Computed values

rev-vdW-DF2 predicts that Si-terminated hexagonal MoSi$_{2}$(10$\bar{1}$1) with one Mo atom 2.4 Å below the surface replaced by Ti has a vertical position of Ti above the clean surface's outermost atoms of -2.32 angstrom, a Ti displacement from the ideal lattice site of 0.05 angstrom, a minimum Ti–Si interatomic distance of 2.51 angstrom, a net Bader charge of Ti of 1.09 e and a Δr$_{max}$ (host atoms) of 0.06 angstrom. rev-vdW-DF2 gives a single Ti-for-Rh substitution 0.2 Å under the mixed Al–Rh termination of RhAl(110) a vertical position of Ti above the clean surface's outermost atoms of 0.16 angstrom, a Ti displacement from the ideal lattice site of 0.35 angstrom, a minimum Ti–Al interatomic distance of 2.72 angstrom, a minimum Ti–Rh interatomic distance of 2.86 angstrom, a net Bader charge of Ti of 0.95 e and a Δr$_{max}$ (host atoms) of 0.16 angstrom. rev-vdW-DF2 predicts that a single Ti-for-Si substitution 1.6 Å under the mixed Ni–Si termination of NiSi(010) (axes b < a < c) has a vertical position of Ti above the clean surface's outermost atoms of -1.50 angstrom, a Ti displacement from the ideal lattice site of 0.36 angstrom, a minimum Ti–Ni interatomic distance of 2.34 angstrom, a minimum Ti–Si interatomic distance of 2.70 angstrom, a net Bader charge of Ti of 1.28 e and a Δr$_{max}$ (host atoms) of 0.38 angstrom. rev-vdW-DF2 predicts that Co/Si-terminated CoSi(100) with one Si atom in the outermost plane replaced by Ti has a vertical position of Ti above the clean surface's outermost atoms of 0.20 angstrom, a Ti displacement from the ideal lattice site of 0.23 angstrom, a minimum Ti–Co interatomic distance of 2.42 angstrom, a minimum Ti–Si interatomic distance of 2.68 angstrom, a net Bader charge of Ti of 1.15 e and a Δr$_{max}$ (host atoms) of 0.07 angstrom. rev-vdW-DF2 predicts that substitutional Ti on one Si site 4.5 Å below the Si-terminated IrSi(011) surface (axes b < a < c) (remark: a whole plane shifted sideways, so it may depend on the slab's size) has a vertical position of Ti above the clean surface's outermost atoms of -4.53 angstrom, a Ti displacement from the ideal lattice site of 0.57 angstrom, a minimum Ti–Ir interatomic distance of 2.43 angstrom, a minimum Ti–Si interatomic distance of 2.84 angstrom, a net Bader charge of Ti of 1.42 e and a Δr$_{max}$ (host atoms) of 0.58 angstrom. rev-vdW-DF2 gives a single Ti-for-Sc substitution 0.2 Å under the mixed Al–Sc termination of Al$_{3}$Sc(111) a vertical position of Ti above the clean surface's outermost atoms of -0.44 angstrom, a Ti displacement from the ideal lattice site of 0.20 angstrom, a minimum Ti–Al interatomic distance of 2.69 angstrom, a net Bader charge of Ti of 0.82 e and a Δr$_{max}$ (host atoms) of 0.07 angstrom. rev-vdW-DF2 gives Ti substituting for one Si atom at a depth of 4.2 Å in Si-terminated RhSi(011) (MnP structure) (axes b < a < c) a vertical position of Ti above the clean surface's outermost atoms of -4.22 angstrom, a Ti displacement from the ideal lattice site of 0.09 angstrom, a minimum Ti–Rh interatomic distance of 2.43 angstrom, a minimum Ti–Si interatomic distance of 2.73 angstrom, a net Bader charge of Ti of 1.34 e and a Δr$_{max}$ (host atoms) of 0.18 angstrom. rev-vdW-DF2 gives Ti substituting for one Ir atom in the outermost plane of stepped Ir(211) a vertical position of Ti above the clean surface's outermost atoms of 0.04 angstrom, a Ti displacement from the ideal lattice site of 0.12 angstrom, a minimum Ti–Ir interatomic distance of 2.59 angstrom, a net Bader charge of Ti of 1.36 e and a Δr$_{max}$ (host atoms) of 0.07 angstrom. rev-vdW-DF2 predicts that substitutional Ti on one Al site 5.3 Å below the Al-terminated Al$_{3}$Ta(110) surface has a vertical position of Ti above the clean surface's outermost atoms of -5.31 angstrom, a Ti displacement from the ideal lattice site of 0.03 angstrom, a minimum Ti–Al interatomic distance of 2.73 angstrom, a minimum Ti–Ta interatomic distance of 2.85 angstrom, a net Bader charge of Ti of 0.92 e and a Δr$_{max}$ (host atoms) of 0.05 angstrom. rev-vdW-DF2 predicts that Ti substituting for one Si atom 2.1 Å beneath the Ru/Si-terminated (110) surface of CsCl-type RuSi has a vertical position of Ti above the clean surface's outermost atoms of -2.07 angstrom, a Ti displacement from the ideal lattice site of 0.03 angstrom, a minimum Ti–Ru interatomic distance of 2.49 angstrom, a minimum Ti–Si interatomic distance of 2.88 angstrom, a net Bader charge of Ti of 1.33 e and a Δr$_{max}$ (host atoms) of 0.09 angstrom. rev-vdW-DF2 gives the Rh(111) slab with a single Ti-for-Rh substitution at 4.3 Å depth a vertical position of Ti above the clean surface's outermost atoms of -4.33 angstrom, a Ti displacement from the ideal lattice site of 0.01 angstrom, a minimum Ti–Rh interatomic distance of 2.66 angstrom, a net Bader charge of Ti of 1.40 e and a Δr$_{max}$ (host atoms) of 0.04 angstrom. rev-vdW-DF2 predicts that a single Ti-for-Si substitution 3.8 Å under the mixed Co–Si termination of CoSi$_{2}$(110) has a vertical position of Ti above the clean surface's outermost atoms of -3.72 angstrom, a Ti displacement from the ideal lattice site of 0.08 angstrom, a minimum Ti–Co interatomic distance of 2.36 angstrom, a minimum Ti–Si interatomic distance of 2.69 angstrom, a net Bader charge of Ti of 1.25 e and a Δr$_{max}$ (host atoms) of 0.13 angstrom. rev-vdW-DF2 predicts that substitutional Ti on one Sc site 4.8 Å below the Sc-terminated ScSi(010) surface (axes c < a < b) has a vertical position of Ti above the clean surface's outermost atoms of -4.89 angstrom, a Ti displacement from the ideal lattice site of 0.07 angstrom, a minimum Ti–Si interatomic distance of 2.67 angstrom, a minimum Ti–Sc interatomic distance of 3.24 angstrom, a net Bader charge of Ti of 1.09 e and a Δr$_{max}$ (host atoms) of 0.14 angstrom. rev-vdW-DF2 predicts that Ti in place of one Ta atom 1.2 Å below the Si-terminated TaSi2(10-12) surface has a vertical position of Ti above the clean surface's outermost atoms of -1.18 angstrom, a Ti displacement from the ideal lattice site of 0.03 angstrom, a minimum Ti–Si interatomic distance of 2.55 angstrom, a net Bader charge of Ti of 1.14 e and a Δr$_{max}$ (host atoms) of 0.06 angstrom. rev-vdW-DF2 gives ferromagnetic Ni(111) with one Ni atom at a depth of 4.0 Å replaced by Ti a vertical position of Ti above the clean surface's outermost atoms of -3.97 angstrom, a Ti displacement from the ideal lattice site of 0.04 angstrom, a minimum Ti–Ni interatomic distance of 2.48 angstrom, a net Bader charge of Ti of 1.27 e, a change in the slab's magnetic moment of -3.8 μB and a Δr$_{max}$ (host atoms) of 0.07 angstrom. rev-vdW-DF2 predicts that Ti_Mo in Mo$_{3}$Si(110) (Si-terminated, site depth 2.4 Å) has a vertical position of Ti above the clean surface's outermost atoms of -2.39 angstrom, a Ti displacement from the ideal lattice site of 0.03 angstrom, a minimum Ti–Mo interatomic distance of 2.47 angstrom, a minimum Ti–Si interatomic distance of 2.53 angstrom, a net Bader charge of Ti of 1.07 e and a Δr$_{max}$ (host atoms) of 0.03 angstrom. rev-vdW-DF2 gives Ti in place of one Pt atom in the top plane of the Pt(111) surface a vertical position of Ti above the clean surface's outermost atoms of -0.13 angstrom, a Ti displacement from the ideal lattice site of 0.13 angstrom, a minimum Ti–Pt interatomic distance of 2.64 angstrom, a net Bader charge of Ti of 1.52 e and a Δr$_{max}$ (host atoms) of 0.07 angstrom.